Sc2V2GeSi (P4mm) | PBEsol (remark: doubtful: the cell is unstable against strain in DFT) | elastic constant C11: 129.3 GPa | elastic constant C12: 155.2 GPa | elastic constant C13: 79.70 GPa | elastic constant C33: 232.7 GPa | elastic constant C44: 78.23 GPa
(110)-oriented MoCu4 surface (#139), film 5.4 angstroms in thickness | LDA | theoretical band gap: 0.00 eV
Sr3LaTaAl3O12 (#38), neutral Sr vacancy (site 1 of 2), 40 atoms/cell | rMS-RPBEl | density of states within about 0.4 eV of the Fermi level: 0.558 states/eV per atom
nickel (Ni) (#166), neutral Ni interstitial, 27-atom supercell, referenced to the pure elements | MEAM (force field) | formation energy: 5.60 eV